We ran r2SCAN meta-GGA on Au$_{2}$SrSi (Cmcm) and found that its hyperbolic window width is 0.00 eV and its absorptive part ε$_{2}$ of the interband dielectric function averaged from 800 to 2500 nm is 26.
We ran r2SCAN+rVV10 on SnIn$_{2}$CaTe$_{4}$ (P2/m) and found that its hyperbolic window width is 0.00 eV and its absorptive part ε$_{2}$ of the interband dielectric function averaged from 800 to 2500 nm is 13.
We ran r2SCAN meta-GGA on Mg2Pt5Sb (Pbam) and found that its hyperbolic window width is 0.00 eV and its absorptive part ε$_{2}$ of the interband dielectric function averaged from 800 to 2500 nm is 39.
We ran r2SCAN meta-GGA on Al$_{3}$Ag$_{2}$Sr$_{2}$ (C2/m) and found that its hyperbolic window width is 0.00 eV and its absorptive part ε$_{2}$ of the interband dielectric function averaged from 800 to 2500 nm is 28.